First-principles data

With PBEsol, we obtain for CsLuAg8Sb4 (space group C2/m) a density of states within about 0.4 eV of the Fermi energy of 0.248 states/eV per atom. Calculations on ordered Ta0.75Nb0.25N (space group C2/m) with r2SCAN yield a density of states within about 0.4 eV of the Fermi energy of 0.147 states/eV per atom and an E − E(Imm2 ordering) of -0.510 meV atom⁻¹. With PBEsol, we obtain for Sr2BiTaO6 (space group Pmm2) (in the unit cell of Ba2BiTaO6) (remark: without LO-TO splitting) an ω_max(Γ) of 777 cm⁻¹. Calculations on Cu2Ag5In3 (space group Pm) (+1.5% equibiaxial strain in (001)) with PBE yield a density of states within about 0.2 eV of the Fermi energy of 0.337 states/eV per atom, an E_strained − E_unstrained of 1.863 meV atom⁻¹ and a mean in-plane normal stress in the tension-positive convention of 1.069 GPa.